DFT results

Task: estimate the Ziman's formula (on r2SCAN's electron-phonon coupling, with PBEsol's spin-orbit correction) result for ScTe4 [P4/mcc].
Answer: temperature coefficient of the phonon-limited resistivity at 300 K (r2SCAN, with any spin-orbit correction) 0.346 % per K